First-principles data

The (101) surface of CuV2O6 [P-1] (ending in O over 2 O, from the bulk band edges) was studied in HSE06 hybrid DFT, where its electron affinity (EA) equals 5.2 eV.

Ga2GeS(110) [I-42d] (terminated by Ga2GeS over Ga2GeS, from the bulk band edges) was studied in r2SCAN meta-GGA, where its electron affinity (EA) equals 4.0 eV.

Within r2SCAN meta-GGA, the (100) surface of Ca5Al6O14 [Cmc21] (ending in 2 O over CaAl, from the bulk band edges) is found to have an electron affinity (EA) of 0.5 eV.

Within HSE06 hybrid DFT, the (001) surface of C5H9CdClN2S3 [P-1] (ending in H (out of CH2) over H (out of CH), C (out of CH), CH (out of CH2) and 2 H, from the bulk band edges) is found to have an electron affinity (EA) of 0.6 eV.

MnF5(110) [Pnma] (terminated by 2 F over 3 F, from the bulk band edges) was studied in r²SCAN+rVV10 (remark: The electron affinity lies outside the usual range, so it may be wrong), where its electron affinity (EA) equals 9.4 eV.

The (100) surface of MgB4 [Pnma] (ending in MgB over 2 B, from the bulk band edges) was studied in r2SCAN meta-GGA, where its electron affinity (EA) equals 2.3 eV.

Mg8ZnN6(11-20) [P63/mcm] (terminated by Mg6N3 over Mg4Zn2N6, from the bulk band edges) was studied in HSE06 hybrid DFT, where its electron affinity (EA) equals 2.3 eV.

Within r²SCAN+rVV10, rubidium tetrathiotungstate(001) [Pnma] (terminated by Rb over 2 S, from the bulk band edges) is found to have an electron affinity (EA) of 3.0 eV.

The (001) surface of (H3O)CdCl3 [Pnma] (ending in H2Cl over O, from the bulk band edges) was studied in HSE06 hybrid DFT, where its electron affinity (EA) equals 3.1 eV.

Within r2SCAN meta-GGA, Zn4P6N12S(110) [I-43m] (terminated by a half-occupied layer of P over 2 N, from the bulk band edges) is found to have an electron affinity (EA) of 2.5 eV.

Within HSE06 hybrid DFT, Li6O(PO4)Br(110) [F-43m] (terminated by 2 Li over O, from the bulk band edges) is found to have an electron affinity (EA) of -0.2 eV.

Within HSE06 hybrid DFT, Sr4As2O(103) [I4/mmm] (terminated by a half-occupied layer of Sr over As, from the bulk band edges) is found to have an electron affinity (EA) of 0.4 eV.